Q: What does DFT-LDA give for LiBa2O6Br [#225]?
A: The computed lowest direct band-gap energy E_dir is 0.229 eV.

Q: What does HSE06 hybrid DFT give for Mg2ZnHgSSe3 [#6] (pressurized to 1 GPa)?
A: The computed lowest direct band-gap energy E_dir is 1.900 eV and the directionally averaged hole effective mass (harmonic mean) is 0.376 mₑ.

Q: What does HSE06 hybrid DFT give for RbKTiCl6 [#82]?
A: The computed lowest direct band-gap energy E_dir is 3.583 eV.

Task: estimate the rVV10 result for C8O4Te2 [Pnnm].
Answer: computed lowest direct band-gap energy E_dir 0.593 eV